{"formula": "a 4-atom Ni cluster on monolayer MoSe2", "case": "lowest form found, unreacted with the surface", "xc": "rev-vdW-DF2", "remark": "the same calculation in r2SCAN+rVV10 missed its lab check; rests on an intact structure that is metastable against reacting with the surface; the program warned about an electronic state", "E_b/n relative to isolated gas-phase atoms (positive = bound) [eV]": 3.11}
{"formula": "Pd-Al compound Pd2Al3", "sg": "P-3m1", "case": "Pd antisite on the Al site, the 1a Al site", "xc": "RPBE + dilute-defect thermodynamics", "remark": "not checked against measurements", "E_f,eff (low T, stoichiometric composition) [eV]": 2.53}
{"formula": "reaction CoCl(CO)3(g) + e⁻ → Co(CO)3⁺(g) + Cl(g) + 2e⁻", "xc": "r2SCAN-D4//ωB97X-D3(BJ)", "remark": "not checked against measurements; a ground state's spin is unsure", "thermodynamic energy threshold E_thr at 0 K [eV]": 11.18}
{"formula": "LaAuIn", "sg": "P-62m", "case": "r2SCAN structure", "xc": "r2SCAN + Boltzmann transport with a constant mean free path", "remark": "not checked against measurements", "transverse orbital magnetoresistance Δρ/ρ at Bλ = 100 T nm (averaged over three axes) [%]": 0.63, "transverse orbital magnetoresistance Δρ/ρ at Bλ = 1000 T nm (averaged over three axes) [%]": 28, "relative resistivity change from orbital motion in a longitudinal magnetic field, averaged over three axes at Bℓ = 100 T nm [%]": 0.21, "relative resistivity change from orbital motion in a longitudinal magnetic field, averaged over three axes at Bℓ = 1000 T nm [%]": 8.3}
{"formula": "bare Ru(0001)", "case": "tetrakis(ethylmethylamido)hafnium adsorbed on a full inhibitor layer of acetylacetone (enol) (bound by Hacac → C5H7O2* + ½ H2; 2.5 per nm²), 1.57 nm² cell, gas at 10 Pa", "xc": "transition-state theory on r2SCAN+rVV10", "remark": "not checked against measurements; with estimated vibrations", "log10 of the equilibrium site occupancy (fraction of sites) by the intact molecule at 250 °C, neglecting reactions": -6.4}
{"formula": "Al(CH3)2 + CuCl → Al(CH3)2Cl + Cu reaction with all species adsorbed on Al-terminated θ-CuAl2(001)", "xc": "harmonic transition-state theory on RPBE//rev-vdW-DF2", "remark": "the surface itself rearranges; the saddle is only one stage's, and another may be higher; DFT didn't follow the whole path", "log₁₀(k_−1/s⁻¹), reverse step, per site with θ = 1 for each reacting adsorbate, T = 300 °C": 10.2}
{"formula": "pair of neutral N and Fe atoms in vacuum", "case": "lowest electronic state found, the interaction energy over the bare nuclei's repulsion", "xc": "scalar-relativistic r2SCAN", "remark": "not checked against measurements", "screening function at r = 0.125 Å": 0.427, "screening function at r = 0.15 Å": 0.372, "screening function at r = 0.2 Å": 0.283, "screening function at r = 0.25 Å": 0.218, "screening function at r = 0.3 Å": 0.172, "screening function at r = 0.35 Å": 0.139}
{"formula": "cobalt metal (Co)", "sg": "P63/mmc", "case": "H atoms randomly occupying interstitial sites, 12.0 per 100 lattice sites, begun with parallel moments", "xc": "GGA-PBEsol", "rms displacement u_rms of atoms from their lattice sites [Å]": 0.03, "largest principal strain against the perfect crystal at equal volume (in any cell, uncertain by up to 2 points) [%]": 0.2, "average number of Co neighbors per interstitial atom": 6}
{"formula": "gaseous AlH2(OH2)⁺", "case": "singlet, cation of: aquadihydridoaluminium", "xc": "ωB97X-D3(BJ)", "Hirshfeld charge of the aluminum atom [e]": 0.78, "Hirshfeld charge q per single-atom H ligand on the central Al [e]": -0.10, "Hirshfeld charge on the aqua ligand [e]": 0.41}
{"formula": "S-for-Si substitution at the Ti(0001)/Si-terminated CoSi2(111) CSL interface", "case": "one solute atom per 0.86 nm², matched at 7:12 surface cells, rotated by 10.9°, Ti strained by -2.2% and -2.2%", "xc": "RPBE", "remark": "the same calculation in r2SCAN missed its lab check; an idealized interface, with no sites tried inside the Ti; the partner has distorted; the fracture surfaces are metastable; the interface was relaxed in a higher electronic state; the conductor would break within itself first", "Rice-Wang change in work of separation per solute atom, solute on the CoSi2 fracture surface (negative if embrittling) [eV]": -0.25}
{"formula": "gas-phase dissociation AlH2(NMe2) → AlH2 + NMe2", "xc": "PBE0-D3(BJ)//ωB97X-D3(BJ)", "remark": "not checked against measurements", "bond dissociation energy (BDE) at 0 K [eV]": 3.84}
{"formula": "palladium cluster (n = 4) on a bare alpha-phase Al2O3(0001) substrate", "case": "lowest form found, unreacted with the surface", "xc": "rev-vdW-DF2", "remark": "the same calculation in r2SCAN+rVV10 missed its lab check; the flat form isn't level", "cluster binding energy per atom vs. separated adatoms on the surface (positive = bound) [eV]": 0.91, "energy required to detach a single atom from the cluster onto the bare surface as an isolated adatom [eV]": 1.84, "formation energy per atom relative to the bulk metal [eV]": 1.50, "E_b/n relative to isolated gas-phase atoms (positive = bound) [eV]": 2.52, "E_2 + E_2 − E_N (adsorbed clusters, N the total number of atoms) [eV]": 2.27}
{"formula": "β-Si3N4(0001) surface terminated with 6.0 OH nm⁻² and 6.0 NH nm⁻²", "case": "reaction N-H* + RuCp2 → N-Ru(C5H5)* + CpH (RuCp2 = bis(cyclopentadienyl)ruthenium), 1.50 nm² cell, gas at 10 Pa", "xc": "transition-state theory on ωB97M-V//r2SCAN+rVV10", "remark": "r2SCAN+rVV10 missed its lab check on sticking probabilities; a higher saddle may lie on the way; a lower path may exist; a structure isn't fully relaxed; the slab has a lower form; with estimated vibrations", "log10 of the forward rate constant from the adsorbed state (s⁻¹) at 250 °C": -14.6}
{"formula": "boron-doped wurtzite GaN (8.33% of cation sites)", "case": "(0001) film at -2% biaxial strain, one quasi-random Ga44B4N48 cell", "xc": "r2SCAN+rVV10", "remark": "not checked against measurements", "square of the thickness-mode electromechanical coupling factor k_t [%]": 0.1}
{"formula": "the reaction SiH2N(C(CH3)(NCH3))(CH3)* → Me-amd* + SiH2* on Ni(111)", "case": "Me-amd: N,N'-dimethylacetamidinate", "xc": "RPBE//rev-vdW-DF2", "forward barrier E_a,fwd, referenced to the adsorbed reactant [eV]": 0.33}
{"formula": "amorphous oxide with a metal composition of In:Ga:Zn = 3:2:1", "case": "In atom (neighbours O at 2.15, 2.19, 2.21 and 2.24 Å; nearest metal Ga at 3.12 Å; 2.0 Å from the defect) with the most spin in its sphere at an O vacancy holding one H (charge 0; as H on metal; the missing O was bonded to 1 In, 1 Ga and 1 Zn; nearest metals Ga at 1.9 Å, In at 2.0 Å, Zn at 2.3 Å, In at 2.8 Å and Ga at 3.0 Å)", "xc": "r2SCAN meta-GGA", "remark": "a learned potential made the glass; it may ionize in a larger cell; this form is never the stable one in HSE06", "N_s↑ − N_s↓ in the atom's PAW sphere [electrons]": 0.146, "p-orbital spin population in the atom's PAW sphere [electrons]": 0.072, "n_d↑ − n_d↓ in the atom's PAW sphere [electrons]": 0.003}